a-InGaZnO4, Ga atom (bonded to 4 O; 3.46 Å from the defect) at an O vacancy (charge 0; the missing O was bonded to 1 In, 2 Ga and 1 Zn; nearest metals Ga at 1.5 Å, Ga at 1.7 Å, Zn at 2.2 Å, In at 2.4 Å and Ga at 3.5 Å)
functional: r2SCAN
remark: not checked against measurements; a learned potential made the glass; with the core hole its sign may differ
Ga 1s BE shift (initial state only) vs. mean Ga BE of the defect-free film: -0.39 eV
initial-state Ga 1s core-level binding energy shift relative to the same atom in the defect-free structure: 0.02 eV